Calculated properties

* BaMnFeAs₂ (I4̄m2): r2SCAN+rVV10 electronic density of states near the Fermi level (within about 0.2 eV) 0.689 states/eV per atom, spin polarization around the Fermi energy -28.52 %, largest local magnetic moment (spin contribution) 3.905 μB
* HfGe₂(110) surface (Cmcm), slab thickness = 14.7 Å: HLE17 electronic density of states near the Fermi level (within about 0.2 eV) 0.270 states/eV per atom
* TaSnS4 (P21/m), sheet, 2 layers: HSE06+D3(BJ) electronic density of states near the Fermi level (within about 0.2 eV) 0.171 states/eV per atom
* Zr3PdZn2 (P4/mmm), (110) surface, 9.4 Å film: r²SCAN electronic density of states near the Fermi level (within about 0.2 eV) 1.054 states/eV per atom
* Zr₄Ta₂C₅(110) surface (C2/m), slab thickness = 9.3 Å: r²SCAN electronic density of states near the Fermi level (within about 0.2 eV) 0.471 states/eV per atom
* Y₂HfP₃(100) surface (I4/mmm), slab thickness = 11.6 Å: HSE03 electronic density of states near the Fermi level (within about 0.2 eV) 0.284 states/eV per atom
* ZrAg₄(110) surface (I4/m), slab thickness = 13.9 Å: r²SCAN electronic density of states near the Fermi level (within about 0.2 eV) 0.398 states/eV per atom
* NiSiP₂(112̄0) surface (P3m1), slab thickness = 6.9 Å: r2SCAN+rVV10 electronic density of states near the Fermi level (within about 0.2 eV) 0.522 states/eV per atom
* Ru4NiSi5 (C2/m): LDA electronic density of states near the Fermi level (within about 0.2 eV) 0.530 states/eV per atom
* La₆AlSb₂(101̄0) surface (P6̄2m), slab thickness = 7.3 Å: HSE12 electronic density of states near the Fermi level (within about 0.2 eV) 1.315 states/eV per atom
* V2Pt3 (I4/mmm), (110) surface, 3.8 Å film: HSEsol (remark: doubtful) electronic density of states near the Fermi level (within about 0.2 eV) 0.931 states/eV per atom
* SrRu₂Ge₂(101) surface (I4/mmm), slab thickness = 11.9 Å: WC electronic density of states near the Fermi level (within about 0.2 eV) 0.581 states/eV per atom
* LuPb2 (I4/mmm): MS-B86bl electronic density of states near the Fermi level (within about 0.2 eV) 0.857 states/eV per atom, average band velocity magnitude at E_F 6.557 10⁵ m/s
* IrCo2Pt (P4/nmm), (100) surface, 7.4 Å film: MS-PBEl electronic density of states near the Fermi level (within about 0.2 eV) 1.135 states/eV per atom, spin polarization around the Fermi energy -16.18 %, largest local magnetic moment (spin contribution) 2.066 μB
* ZrPS(100) surface (P4/nmm), slab thickness = 5.3 Å: r2SCAN+SOC electronic density of states near the Fermi level (within about 0.2 eV) 0.330 states/eV per atom
* HfTiCu(110) surface (P4/nmm), slab thickness = 4.3 Å: HSE electronic density of states near the Fermi level (within about 0.2 eV) 1.030 states/eV per atom
* Co₂PdSi₂ (P4/mbm): r2SCAN-L electronic density of states near the Fermi level (within about 0.2 eV) 0.545 states/eV per atom
* Hf₂RuAu₆(001) surface (C2/m), slab thickness = 6.2 Å: MVS electronic density of states near the Fermi level (within about 0.2 eV) 0.671 states/eV per atom
* Hf2CrN3 (Immm), (010) surface, 8.9 Å film: WC electronic density of states near the Fermi level (within about 0.2 eV) 0.231 states/eV per atom, spin polarization around the Fermi energy -48.82 %, largest local magnetic moment (spin contribution) 2.989 μB
* Hf2Ta2C3 (C2/m), (001) surface, 5.3 Å film: HSE electronic density of states near the Fermi level (within about 0.2 eV) 0.329 states/eV per atom
* SrMgHfPt₂ (I4̄m2): GGA-PBEsol electronic density of states near the Fermi level (within about 0.2 eV) 0.633 states/eV per atom, isotropic shear modulus μ (Hill approximation) 28.17 GPa, aggregate Young's modulus Y (VRH) 76.78 GPa, elastic stiffness constant C11 117.4 GPa, elastic stiffness constant C12 74.56 GPa, elastic stiffness constant C13 78.50 GPa
* La₃Te₂S (P3̄m1): r²SCAN electronic density of states near the Fermi level (within about 0.2 eV) 0.660 states/eV per atom
* CrIr (Cmmm): HSE03 electronic density of states near the Fermi level (within about 0.2 eV) 0.664 states/eV per atom, average band velocity magnitude at E_F 3.790 10⁵ m/s
* FeCo4Al3 (P4/mmm), (110) surface, 10.0 Å film: r²SCAN electronic density of states near the Fermi level (within about 0.2 eV) 0.407 states/eV per atom, spin polarization around the Fermi energy -9.44 %, largest local magnetic moment (spin contribution) 3.113 μB
* TaPdTe₂ (P2₁/c), 2D sheet, 2L: vdW-DF3-opt2 (remark: doubtful) electronic density of states near the Fermi level (within about 0.2 eV) 0.463 states/eV per atom
* CaAu₂AgAl₂(112̄0) surface (P3̄m1), slab thickness = 8.9 Å: GGA-PBEsol electronic density of states near the Fermi level (within about 0.2 eV) 0.398 states/eV per atom
* La₆RhCo₂(112̄0) surface (P3̄1m), slab thickness = 3.5 Å: HISS electronic density of states near the Fermi level (within about 0.2 eV) 0.873 states/eV per atom
* VW₂Si₆ (I4/mmm): r²SCAN electronic density of states near the Fermi level (within about 0.2 eV) 0.253 states/eV per atom
* Ta₂WMo₆, (100)-oriented film, slab thickness of about 12 Å, indexed in the ordered cell, Mo atoms nearest the surface replaced with Nb: HSE electronic density of states near the Fermi level (within about 0.2 eV) 0.413 states/eV per atom
* Ni₄CuSn(100) surface (C2/m), slab thickness = 11.5 Å: BEEF-vdW electronic density of states near the Fermi level (within about 0.2 eV) 1.079 states/eV per atom
* ScHf₂N₃(101̄0) surface (P3̄m1), slab thickness = 11.0 Å: rev-vdW-DF2 electronic density of states near the Fermi level (within about 0.2 eV) 0.278 states/eV per atom
* Sc4SiPS2, (100) film, about 10 Å thick, with Lu for the outermost Sc: GGA-PBEsol (remark: doubtful) electronic density of states near the Fermi level (within about 0.2 eV) 0.258 states/eV per atom